Simulation summary

Within MACE-MPA-0 (machine-learned potential), a SrCd<sub>2</sub>PSb(11-20) slab (P3m1, #156) (film 9.0 angstroms in thickness) is found to have a surface energy γ of 0.5 J/m2.
Within DFT-PBE, a KI(110) slab (Pm-3m, #221) (film 12.3 angstroms in thickness) is found to have a surface energy γ of 0.1 J/m2. Measurements on KI (Fm-3m) find a surface energy of 0.139 J/m² ((001) face, extrapolated to 0 K, cleavage or contact angle).
Within DFT-PBEsol, a PtNiSi<sub>2</sub>(110) slab (Pmc2<sub>1</sub>, #26) (film 8.8 angstroms in thickness) (remark: doubtful: it includes the strain energy of another functional's geometry) is found to have a surface energy γ of 1.6 J/m2.
an Al<sub>2</sub>CS(11-20) slab (R3m, #160) (film 8.6 angstroms in thickness) was studied in DFT-r2SCAN (remark: doubtful: it includes the strain energy of another functional's geometry), where its surface energy γ equals 1.3 J/m2.
Within DFT-PBE, the (010) surface of GeSiC (C2/m) (3.4 Å film) is found to have a surface energy γ of 0.9 J/m2.
Within DFT (LDA), a Si<sub>2</sub>CGe(11-20) slab (P3m1, #156) (film 3.4 angstroms in thickness) (remark: doubtful: it includes the strain energy of another functional's geometry) is found to have a surface energy γ of 0.6 J/m2.
Within DFT-PBE, an ordered W<sub>0.5</sub>Mo<sub>0.5</sub>Si<sub>2</sub>(100) slab (C2/m, #12) (film 3.9 angstroms in thickness) (remark: doubtful: it includes the strain energy of another functional's geometry) is found to have a surface energy γ of 2.4 J/m2.
Within DFT-PBE, the (001) surface of MnSe (Fm-3m) (13.1 Å film) (remark: not the ground state; doubtful: it includes the strain energy of another functional's geometry) is found to have a surface energy γ of 0.2 J/m2.
The (11-20) surface of MoSiC2 (P63mc) (7.8 Å film) was studied in DFT-PBE, where its surface energy γ equals 1.8 J/m2.
a RuIrSi<sub>4</sub>(11-20) slab (R-3m, #166) (film 7.6 angstroms in thickness) was studied in optB88-vdW (remark: doubtful: it includes the strain energy of another functional's geometry), where its surface energy γ equals 1.5 J/m2.
The (110) surface of rock-salt LaSe (Fm-3m) (12.7 Å film) was studied in DFT (LDA), where its surface energy γ equals 1.1 J/m2.
Within DFT-PBEsol, a CoCuAl<sub>2</sub>(100) slab (Pmn2<sub>1</sub>, #31) (film 6.2 angstroms in thickness) is found to have a surface energy γ of 1.7 J/m2.
an Ag<sub>2</sub>In<sub>3</sub>(10-10) slab (P-3m1, #164) (film 8.3 angstroms in thickness) was studied in PW91 (remark: doubtful: it includes the strain energy of another functional's geometry), where its surface energy γ equals 0.6 J/m2.
Within DFT-r2SCAN, the (100) surface of LiFeAs (P4/nmm) (7.6 Å film) (remark: doubtful: it includes the strain energy of another functional's geometry) is found to have a surface energy γ of 0.8 J/m2.
The (001) surface of W2MoSi6 (C222) (19.8 Å film) was studied in DFT-PBEsol, where its surface energy γ equals 2.2 J/m2.
Within WC, a rock-salt SnAs(001) slab (Fm-3m, #225) (film 11.4 angstroms in thickness) (remark: doubtful) is found to have a surface energy γ of 0.6 J/m2.
Within RPBE, the (11-20) surface of KBiS2 (R-3m) (8.2 Å film) (remark: doubtful: it includes the strain energy of another functional's geometry) is found to have a surface energy γ of 0.2 J/m2.
Within PET-MAD-S 1.6 (machine-learned potential), a (110)-oriented surface of wakefieldite (YVO<sub>4</sub>) (film 10.1 angstroms in thickness) is found to have a surface energy γ of 0.9 J/m2.
Within DFT-PBE, a GaPO<sub>4</sub>(100) slab (I-4, #82) (film 4.9 angstroms in thickness) (remark: doubtful: it includes the strain energy of another functional's geometry) is found to have a surface energy γ of 0.8 J/m2.
Within PBE+D3(BJ), a CuPt-ordered In<sub>0.5</sub>Ga<sub>0.5</sub>Sb(11-20) slab (film 8.9 angstroms in thickness) (remark: doubtful: it includes the strain energy of another functional's geometry) is found to have a surface energy γ of 0.5 J/m2.
Within DFT-r2SCAN, a CsCl-type IrGa(110) slab (film 8.7 angstroms in thickness) (remark: doubtful: it includes the strain energy of another functional's geometry) is found to have a surface energy γ of 1.4 J/m2.
a TiSi(010) slab (Cmmm, #65) (film 16.4 angstroms in thickness) was studied in DFT-r2SCAN, where its surface energy γ equals 1.2 J/m2.
Within PBE+D3(BJ), a Ga<sub>3</sub>As<sub>2</sub>Sb(100) slab (I-4m2, #119) (film 4.1 angstroms in thickness) (remark: doubtful: it includes the strain energy of another functional's geometry) is found to have a surface energy γ of 0.6 J/m2.
a GaAl<sub>2</sub>As<sub>3</sub>(100) slab (Imm2, #44) (film 4.0 angstroms in thickness) was studied in PW91 (remark: doubtful: it includes the strain energy of another functional's geometry), where its surface energy γ equals 0.6 J/m2.